Calculated properties

polar orthorhombic (Pca21) ZrO2 with Si on 6.25% of the cation sites ((111) film at 0% biaxial strain, one quasi-random Zr30Si2O64 cell, single domain, axis 1 the long one and 3 along the polarization as counted from fluorite) was studied in DFT (r2SCAN) (remark: not checked against measurements; the polar phase is strongly distorted), where its elastic constant C44 equals 75 GPa, its elastic constant C55 equals 21 GPa and its elastic constant C66 equals 79 GPa.

polar orthorhombic (Pca21) ZrO2 with N on 1.56% of the anion sites and F on 1.56% of the anion sites (stress-free, Zr32O62NF cell, single domain, axis 1 the long one and 3 along the polarization as counted from fluorite) was studied in r2SCAN+rVV10 (remark: not checked against measurements), where its elastic constant C44 equals 86 GPa, its elastic constant C55 equals 89 GPa and its elastic constant C66 equals 124 GPa.